| Compound | Symmetry | Functional | Theoretical band gap Eg [eV] |
|---|---|---|---|
| C2I5Cl9 | P1 | hybrid DFT (HSE06) | 2.35 |